r2SCAN run on monoclinic Ba₄RhPd in No. 14 finished: ωp = 1.92 eV, RMS Fermi velocity = 2.80 ×10⁵ m/s, product of resistivity and mean free path = 41.4 ×10⁻¹⁶ Ω m², plasma frequency along the direction where it is lowest = 1.73 eV, max. plasma freq. = 2.16 eV, resistivity scaling figure of merit ρλ for the best axis = 28.8 ×10⁻¹⁶ Ω m²
r2SCAN run on orthorhombic CaPt₅Sn₂ in No. 71 finished: ωp = 3.71 eV, RMS Fermi velocity = 5.49 ×10⁵ m/s, product of resistivity and mean free path = 22.4 ×10⁻¹⁶ Ω m², plasma frequency along the direction where it is lowest = 2.69 eV, max. plasma freq. = 4.89 eV, resistivity scaling figure of merit ρλ for the best axis = 12.9 ×10⁻¹⁶ Ω m²
r²SCAN+rVV10 run on tetragonal La₂MgAs₂ in No. 127 finished: ωp = 1.56 eV, RMS Fermi velocity = 4.53 ×10⁵ m/s, product of resistivity and mean free path = 95.9 ×10⁻¹⁶ Ω m², plasma frequency along the direction where it is lowest = 1.52 eV, max. plasma freq. = 1.63 eV, resistivity scaling figure of merit ρλ for the best axis = 86.1 ×10⁻¹⁶ Ω m²
r2SCAN run on rhombohedral NiPt₃B in No. 166 finished: ωp = 3.57 eV, RMS Fermi velocity = 4.95 ×10⁵ m/s, product of resistivity and mean free path = 21.2 ×10⁻¹⁶ Ω m², plasma frequency along the direction where it is lowest = 3.39 eV, max. plasma freq. = 3.91 eV, resistivity scaling figure of merit ρλ for the best axis = 18.6 ×10⁻¹⁶ Ω m²
r2SCAN run on Sc2GaAl2 in P4/mbm finished: ωp = 3.50 eV, RMS Fermi velocity = 4.21 ×10⁵ m/s, product of resistivity and mean free path = 18.2 ×10⁻¹⁶ Ω m², plasma frequency along the direction where it is lowest = 3.49 eV, max. plasma freq. = 3.51 eV, resistivity scaling figure of merit ρλ for the best axis = 17.3 ×10⁻¹⁶ Ω m²
r2SCAN run on rhombohedral Ce₄Fe₃B₆ in No. 166 finished: ωp = 1.42 eV, RMS Fermi velocity = 1.32 ×10⁵ m/s, product of resistivity and mean free path = 36.4 ×10⁻¹⁶ Ω m²
r2SCAN run on HfVSn4 in I4/mcm finished: ωp = 3.25 eV, RMS Fermi velocity = 4.64 ×10⁵ m/s, product of resistivity and mean free path = 23.3 ×10⁻¹⁶ Ω m², plasma frequency along the direction where it is lowest = 3.14 eV, max. plasma freq. = 3.45 eV, resistivity scaling figure of merit ρλ for the best axis = 20.5 ×10⁻¹⁶ Ω m²
r2SCAN run on tetragonal Sr₅In₄Sn in No. 123 finished: ωp = 4.88 eV, RMS Fermi velocity = 7.90 ×10⁵ m/s, product of resistivity and mean free path = 17.0 ×10⁻¹⁶ Ω m², plasma frequency along the direction where it is lowest = 3.80 eV, max. plasma freq. = 5.34 eV, resistivity scaling figure of merit ρλ for the best axis = 14.5 ×10⁻¹⁶ Ω m²
r2SCAN run on Ir4CuB3 in Pmmm finished: ωp = 5.30 eV, RMS Fermi velocity = 6.18 ×10⁵ m/s, product of resistivity and mean free path = 11.6 ×10⁻¹⁶ Ω m², plasma frequency along the direction where it is lowest = 2.67 eV, max. plasma freq. = 6.58 eV, resistivity scaling figure of merit ρλ for the best axis = 7.60 ×10⁻¹⁶ Ω m²
r2SCAN run on cubic Y₂PdAl in No. 225 finished: ωp = 4.84 eV, RMS Fermi velocity = 5.55 ×10⁵ m/s, product of resistivity and mean free path = 12.2 ×10⁻¹⁶ Ω m²
r2SCAN run on hexagonal La₂Pt₃Zn₆ in No. 189 finished: ωp = 4.01 eV, RMS Fermi velocity = 5.40 ×10⁵ m/s, product of resistivity and mean free path = 17.8 ×10⁻¹⁶ Ω m², plasma frequency along the direction where it is lowest = 3.45 eV, max. plasma freq. = 4.94 eV, resistivity scaling figure of merit ρλ for the best axis = 11.3 ×10⁻¹⁶ Ω m²
r2SCAN run on RbCu4Se3 in P4/mmm finished: ωp = 2.21 eV, RMS Fermi velocity = 3.14 ×10⁵ m/s, product of resistivity and mean free path = 33.3 ×10⁻¹⁶ Ω m², plasma frequency along the direction where it is lowest = 1.09 eV, max. plasma freq. = 2.59 eV, resistivity scaling figure of merit ρλ for the best axis = 24.2 ×10⁻¹⁶ Ω m²